{"compound": "orthorhombic Ag6Cu5Al intermetallic", "space_group": "Amm2", "system": "point defect V_Ag^{×} (next to 6 Ag and 6 Cu), 36-atom simulation cell", "method": "DFT (LDA)", "average DOS within approximately ±0.4 eV of the Fermi level [states/eV per atom]": 0.316}
{"compound": "orthorhombic Ta2Tl3RbS2Br10", "space_group": "Pmm2", "method": "DFT-r2SCAN", "mean atomic volume [Å^3/atom]": 31.4}